Ba₂SrNi₃O₉ (R3̄c, rhombohedral), temperature: 600, bands: hse06, carriers: electrons, doping: 19 | strained cells' levels (r²SCAN, without spin-orbit coupling) | conduction-band deformation potential 0.9 eV
ordered Mg₀.₇₅Cd₀.₂₅Sb₂ (C222, orthorhombic), temperature: 600, bands: hse06, carriers: electrons, doping: 19 | strained cells' levels (r²SCAN, without spin-orbit coupling) | conduction-band deformation potential 2.1 eV
PdSeS (Pca21), temperature: 900, bands: hse06, carriers: electrons, doping: 19 | strained cells' levels (r²SCAN, without spin-orbit coupling) | conduction-band deformation potential 3.0 eV
Be₃N₂ (P6₃/mmc, hexagonal), temperature: 300, bands: hse06, carriers: electrons, doping: 19 | strained cells' levels (r²SCAN, without spin-orbit coupling) | conduction-band deformation potential 2.7 eV
ordered AgGaTe₀.₅S₁.₅ (C2, monoclinic) | strained cells' levels (r²SCAN, without spin-orbit coupling) | conduction-band deformation potential 5.6 eV
KInSb₄ (C2, monoclinic), temperature: 600, bands: hse06, carriers: electrons, doping: 19 | strained cells' levels (r²SCAN, without spin-orbit coupling) | conduction-band deformation potential 1.8 eV
LaIr₄Sn₃Sb₉ (R3, rhombohedral), temperature: 300, bands: hse06, carriers: electrons, doping: 19 | strained cells' levels (r²SCAN, without spin-orbit coupling) | conduction-band deformation potential 2.1 eV
Sr₃LaBi₃ (Cc, monoclinic) | strained cells' levels (r²SCAN, without spin-orbit coupling) | conduction-band deformation potential 2.0 eV
Cd₂Sn₃O₈ (C2/m, monoclinic), temperature: 900, bands: hse06, carriers: electrons, doping: 19 | strained cells' levels (r²SCAN, without spin-orbit coupling) | conduction-band deformation potential 5.2 eV
Zn2Sn2As3P (C2) | strained cells' levels (r²SCAN, without spin-orbit coupling) | conduction-band deformation potential 6.6 eV
Mg₂ZnSbAs (P3m1, trigonal), temperature: 300, bands: hse06, carriers: electrons, doping: 19 | strained cells' levels (r²SCAN, without spin-orbit coupling) | conduction-band deformation potential 1.9 eV
SrLa₂C₆ (P2₁, monoclinic) | strained cells' levels (r²SCAN, without spin-orbit coupling) | conduction-band deformation potential 2.2 eV
Sb₂Te₃ (C2/m, monoclinic) | strained cells' levels (r²SCAN, without spin-orbit coupling) | conduction-band deformation potential 1.3 eV
Te₈S (C2, monoclinic), temperature: 300, bands: hse06, carriers: electrons, doping: 19 | strained cells' levels (r²SCAN, without spin-orbit coupling) | conduction-band deformation potential 2.6 eV
ScSbSe₃ (R3m, rhombohedral), temperature: 600, bands: hse06, carriers: electrons, doping: 19 | strained cells' levels (r²SCAN, without spin-orbit coupling) | conduction-band deformation potential 2.2 eV
LaMo₃O₆ (P1̄, triclinic), temperature: 900, bands: hse06, carriers: electrons, doping: 19 | strained cells' levels (r²SCAN, without spin-orbit coupling) | conduction-band deformation potential 1.3 eV